r²SCAN gives interstitial Sr in organosilicate glass (SiCOH) with a CH3/Si ratio of 2/3 (in the +2 charge state, mean over the most stable site of each cell) (remark: the glass is a bond-switching model) a net atomic charge of Sr from Bader analysis of 1.74 e and a net magnetic moment (spin) of 0 μB.

r2SCAN+rVV10 predicts that one Cr atom on free-standing monolayer 1H-MoTe2 with two Te vacancies, one in each face and as close as they can be (where it lands) has a net atomic charge of Cr from Bader analysis of 0.62 e, a Hirshfeld-partitioned spin magnetization on Cr of 4.19 μB, a net magnetic moment (spin) of 4 μB and a shortest Cr-Mo distance of 2.74 angstrom.

rev-vdW-DF2 gives the band of the torsion of OH bonded to Ge (the lower in wavenumber of 2 such; one mode per cell) at the reacting site after the step O-H* + Hf(NEtMe)4 → O-Hf(NEtMe)3* + HNEtMe on Ge(100)-(2×1), with one OH and one H on each dimer, and every OH on the same side of the row (1.3 nm² cell) (remark: not checked against measurements; the product may have lower forms) an IR intensity per cell with the field normal to the surface of 2.0 km/mol.

r2SCAN+rVV10 predicts that the reaction SiH3CH3(g) → SiH2CH3* + H* (dissociative adsorption; SiH2CH3 goes to the P atom and H to the Si atom) at the two atoms of one dimer (bare Si and bare P) on clean Si(001) 2×1 (surface supercell of 2.36 nm²) has a d(Si–P) at the TS (bond formed) of 2.78 angstrom, a d(H–Si) at the TS (bond formed) of 1.59 angstrom, a transition-state interatomic distance of the Si–H bond broken in the reaction of 1.75 angstrom and a lower bound on ν‡ (imaginary mode, absolute value) of 151 1/cm.

scalar-relativistic LDA predicts that an isolated neutral Ge–Lu atom pair (lowest state found, impact parameter b = 0, vs. E_cm) (remark: not checked against measurements) has a closest-approach distance at 1000 eV of 0.659 angstrom and a closest-approach distance at 3000 eV of 0.483 angstrom.

LDA on r2SCAN+rVV10 geometries predicts that a vacuum-separated ZrO2 (111) slab containing 2 cation planes and constructed from the non-centrosymmetric orthorhombic structure (space group Pca2_1) (polar axis: c, substitution: O → 2 F, substitutions per face per cell: 4, cell area: 46 Å², face labels: by as-cut polarization) (remark: not checked against measurements) has a total energy of the corresponding bulk phase relative to the bulk m-phase (P21/c) of 40.1 meV per cation.

r2SCAN-D4//ωB97X-D3(BJ) gives the gas-phase dissociative electron attachment e⁻ + LaMeCl2 → LaMeCl + Cl⁻ (remark: not checked against measurements) a thermochemical threshold at 0 K of 1.68 eV.

r2SCAN+rVV10 gives the reaction H2 → H* + H* on clean CoSi2(111) terminated by a Si-Co-Si trilayer (supercell area of 1.10 nm²) a H-Si distance at the transition state (a bond that the reaction forms, shorter of two) of 2.72 Å, a H-Si distance at the transition state (a bond that the reaction forms, longer of two) of 2.78 Å, an interatomic H–H distance at the TS for a bond that breaks of 0.76 angstrom, a lower limit on the imaginary-mode wavenumber at the TS of 453 1/cm and a ΔZPE‡ relative to the separated reactants of 0.02 eV.

CCSD(T)//ωB97X-D3(BJ) predicts that the gas-phase ion-pair formation e⁻ + AlH2(NCO) → AlH(NCO)⁺ + H⁻ + e⁻ (remark: not checked against measurements) has a thermochemical threshold at 0 K of 10.17 eV.

PBEsol ΔSCF on r2SCAN+rVV10 geometries predicts that an N atom (bonded to 2 C and P; one of 3 alike) of gaseous tris(dimethylamino)phosphine (P(NMe2)3) (isolated molecule) has an E_B(N 1s) (E_vac = 0, calibrated to one experimental line) of 404.10 eV and a N 1s XPS peak shift in binding energy, referenced to N with 3 bonded H neighbours in NH3 vapour of -1.42 eV.

ωB97X-D3(BJ) predicts that gaseous C3F6⁺ (doublet, cation of: hexafluoropropene) has a minimum C-F bond length of 1.259 angstrom, a maximum bond length d_max(C–F) of 1.325 angstrom, a shortest bond distance r(C–C) of 1.421 angstrom and a maximum C-C bond length of 1.553 angstrom.

r2SCAN+rVV10 gives antipolar orthorhombic (Pbca) Hf0.5Zr0.5O2 with Sn on 6.25% of the cation sites (stress-free, one quasi-random Hf15Zr15Sn2O64 cell) (remark: not checked against measurements) a min(a_pc, b_pc, c_pc) of 5.011 angstrom, an intermediate-length cell edge in the pseudocubic setting of 5.065 angstrom and a longest pseudocubic lattice parameter of 5.236 angstrom.

RPBE predicts that B impurity at the bcc-Mo Σ19(116)[1-10] STGB (solute coverage of one atom per 0.61 nm²) (remark: the same calculation in r2SCAN missed its lab check) has a segregation energy at the most stable site, relative to an interstitial site in bulk Mo (negative = favorable segregation) of -3.10 eV.

r2SCAN+rVV10 predicts that tetragonal (P42/nmc) ZrO2 with Y on 6.25% of the cation sites, compensating vacancies on 1.56% of the O sites and uncompensated vacancies on 1.56% of the O sites (stress-free, one quasi-random Zr30Y2O62 cell) has an effective coordination number (ECN) of Y of 7.8, an average bond distance of Y to its bonded neighbors of 2.317 angstrom, an effective coordination number (ECN) of Zr of 6.7, an average bond distance of Zr to its bonded neighbors of 2.157 angstrom, an effective coordination number (ECN) of O of 3.4 and an average bond distance of O to its bonded neighbors of 2.165 angstrom.

r2SCAN ΔSCF gives the Sn–F complex (Sn_Si–F_i) in α-quartz SiO2 in P3221, trigonal (charge -1, atom: F with 1 Sn at 1.99 Å and 2 O at 2.47 to 2.57 Å, part of the defect) (remark: such values missed their lab check, which had only other elements) a F 1s XPS chemical shift vs. F on the O site (q = +1) of -7.54 eV, a F 1s BE shift due to initial-state effects, relative to the F-on-O defect at q = +1 of -6.89 eV and a final-state contribution to the F 1s core-level shift relative to F on the O site in charge state +1 of -0.65 eV.

ωB97M-V//ωB97X-D3(BJ) gives the gas-phase dissociation Zr(allyl)Cl3 → Zr(allyl)Cl2 + Cl (remark: not checked against measurements) a bond dissociation energy at 0 K of 4.43 eV.

rev-vdW-DF2 predicts that W substituting for one Al atom in the top layer of Al/Rh-terminated RhAl(110) (remark: this method missed its lab check on pure metals) has a ΔE_sub (W from W(s), Al to Al(s)) of 3.04 eV and an E_segr from a like site at 4.3 Å depth to this site (negative if exothermic) of -0.28 eV.

LAK ΔSCF on r2SCAN geometries predicts that an O atom (of a hydroxyl; neighbours Zn at 1.91 Å (which has 4 O), Zn at 2.05 Å (5 O); H at 0.966 Å; 0.97 Å from the defect) at interstitial H (charge -1; as a hydroxyl; nearest metals Zn at 2.5 Å, Zn at 2.6 Å, Ga at 2.9 Å, In at 3.4 Å and Ga at 3.5 Å) in non-crystalline In–Ga–Zn oxide with [In]:[Ga]:[Zn] = 1:1:2 (remark: a learned potential made the glass; metals trap two of the electrons, and in HSE06 such forms are almost never as stable as charge +1; without the cell's charged background, about 0.2 eV higher per unit of positive charge) has an O 1s binding energy relative to the average for oxygen in the defect-free film of 1.50 eV.

optB88-vdW//rev-vdW-DF2 gives the surface reaction CCCCC_ads → CCC_ads + C2_ads at the Al/Co-terminated (110) surface of CoAl (remark: the same calculation in rev-vdW-DF2 missed its lab check) an activation energy from the adsorbed reactant of 1.44 eV.

r²SCAN gives a vacancy on the Si sublattice in 4H-SiC (Si_k site, net magnetic moment 2 μB when the charge is -2 and 1 μB when it is -3) a ΔQ (-2/-3) of 0.64 amu^½ Å and a largest single-atom relaxation between charge states -2 and -3 of 0.06 angstrom.

HSE06 on r2SCAN geometries predicts that a Ga atom (bonded to 5 O at 1.85 to 2.03 Å) in a-In-Ga-O (cation ratio In:Ga = 3:1) (quenched structure 4, no defects) (remark: such values missed their lab check; a learned potential made the glass; the sign means little, as η is near 1) has a C_Q(⁷¹Ga) of -6.2 MHz.

rev-vdW-DF2//r2SCAN+rVV10 gives the reaction O-H* + SiPh(OMe)3 → O-SiPh(OMe)2* + MeOH (SiPh(OMe)3 = trimethoxy(phenyl)silane) on amorphous Al2O3 with 7.2 OH per nm² (2.22 nm² cell) (remark: r2SCAN+rVV10 missed its lab check on barriers; a higher saddle may lie on the way; a lower path may exist; an unconfirmed saddle; one patch of a glass that a learned potential made; the saddle may be that of another motion; the slab has a lower form) an E_a from the adsorbed state of 0.40 eV and an E_TS relative to the separated reactants of -1.07 eV.

harmonic transition-state theory on RPBE//rev-vdW-DF2 gives the formation of 2 OH* from H2O2* on Rh(111) at a precoverage of 6.0 CH3C nm⁻² (A = 1.01 nm²) a decadic logarithm of the forward rate coefficient in s⁻¹ at 200 °C of 11.1, a decadic logarithm of the forward rate coefficient in s⁻¹ at 300 °C of 11.4, a decadic logarithm of the forward rate coefficient in s⁻¹ at 400 °C of 11.7 and a log10(k_rev/s⁻¹) at 300 °C, per site at unit coverages of -6.4.

transition-state theory on optB88-vdW//r2SCAN+rVV10 (no better than guessing on published processes) predicts that the initial uptake of RuO4 after the inhibitor acetic acid (100 Pa; a layer with a one-molecule gap in each cell wherever it stays, which leaves SiOCH with none) on clean Cu(111) vs. SiOCH modelled as methylated a-SiO2 with 2.8 Si-CH3/nm² and 1.4 OH/nm² (precursor pressure at the surface 10 Pa) (remark: r2SCAN+rVV10 missed its lab check on sticking probabilities; first steps on ideal surfaces, not a film's selectivity; one patch of a glass that a learned potential made; the slab may have a lower form; this approach missed its lab check on selectivity; uptake on Cu(111) is rough; uptake on SiOCH may be too low) has a log10(R_Cu(111)/R_SiOCH) for uptake at 150 °C of 12.0.

r2SCAN + T-matrix and Boltzmann transport gives Pt on a lattice site in diamond (C) (q = +2, no scattering by free electrons or holes) (remark: this method missed its lab check on dopants that give free carriers) a phononic thermal conductivity at 300 K with 1 × 10¹⁷ defects per cubic centimeter of 2310 W/(m K), a κ_L at 300 K with 1 × 10¹⁸ defects/cm³ of 2150 W/(m K), a lattice thermal conductivity at 300 K for a defect concentration of 1 × 10¹⁹ cm⁻³ of 1480 W/(m K), a lattice heat conductivity for 1 × 10²⁰ defects per cubic centimetre at 300 K of 477 W/(m K) and a κ_ph (T = 300 K, n_def = 1 × 10²¹ cm⁻³) of 91.2 W/(m K).

r²SCAN gives vacancy-mediated migration of Si in TaN in P-6m2, hexagonal (substituting for Ta, as a complex with a vacant Ta site) (remark: not checked against measurements; a structure wasn't relaxed in its final electronic state) a vacancy–solute binding energy, positive for attraction of 1.22 eV.

HSE06 (partly with r2SCAN force constants) + T-matrix and Boltzmann transport predicts that B-site W in BN in F-43m, cubic (defect conc. 1E20/cm3, q = +1, 2 unpaired e⁻, excl. free-carrier scattering) (remark: the same calculation in r2SCAN missed its lab check on dopants that give free carriers; the defect's scattering is probably a little low; leaves out scattering by the defect's spin or reorientation; from a small supercell, whose images affect the defect strongly) has a κ_L (300 K, defect IFC perturbation only) of 375 W/(m K).

rev-vdW-DF2//r2SCAN+rVV10 predicts that the reaction RuO4 → RuO4* (between the inhibitors) at a full inhibitor layer of benzotriazole (bound by benzotriazole → C6H4N3* + ½ H2; 4.7 per nm²), less one molecule per cell, on bare Cu(111) (1.48 nm² cell) (remark: not checked against measurements; the inhibitors move aside, over an unknown barrier; the top may be a constrained point on the way into the layer) has an E_TS relative to the separated reactants of -0.24 eV.

transition-state theory on rev-vdW-DF2//r2SCAN+rVV10 (no better than guessing on published processes) gives the initial uptake of HfCl4 with no inhibitor on bare Pt(111) versus amorphous SiO2 with 4.1 OH per nm² (precursor at 10 Pa) (remark: this method missed its lab check on sticking probabilities; first steps on ideal surfaces, not a film's selectivity; one patch of a glass that a learned potential made; the slab has a lower form; this approach missed its lab check on selectivity; uptake on Pt(111) may be too high) a log10(R_Pt(111)/R_SiO2) for uptake at 150 °C of -0.3.

HSE06 (partly with r2SCAN force constants) + T-matrix and Boltzmann transport predicts that Ga-site In in cubic GaSb (charge q = 0, n_def = 1×10²⁰ cm⁻³) (remark: the same calculation in r2SCAN missed its lab check) has a lattice thermal conductivity at 300 K with defect scattering from the mass difference only of 35.4 W/(m K) and a κ_L (300 K, defect IFC perturbation only) of 36.0 W/(m K).

r²SCAN gives a-MoN (spin polarization off, neighbour list from summed covalent radii with a 0.45 Å margin) (remark: a learned potential made the glass) a mean Mo-Mo bond length of 3.01 angstrom and a mean d(Mo-N) of 2.10 angstrom.

PBEsol at r2SCAN's lattice predicts that the Sn–O complex (Sn_Hf–O_i) in monoclinic HfO2 in P21/c, monoclinic (charge 0, at a 3-fold site of O, C1 symmetry, local vibrational mode: the only one, mainly a stretch of O-O) (remark: its lab check passed, but had no case like this) has a wave number within the harmonic approximation of 891 1/cm.